| formula | system | theory | remark | Mo 3d5/2 binding energy (referenced to the Fermi level, calibrated to one measured line) [eV] |
|---|---|---|---|---|
| bare Cu(110) | Mo atom (in Cl4Mo; bonded to 4 Cl, and to 5 Cu of the surface) of the adsorbed product of the step MoCl5 → MoCl4* + Cl*, coverage 0.93 per nm² | RPBE ΔSCF on r2SCAN+rVV10 geometries | its lab check passed, but had no case like this; its calibration, in a metal, may not carry over; the product may have lower forms; about the mean of a spin-split line; less sure for a transition metal in a compound | 228.06 |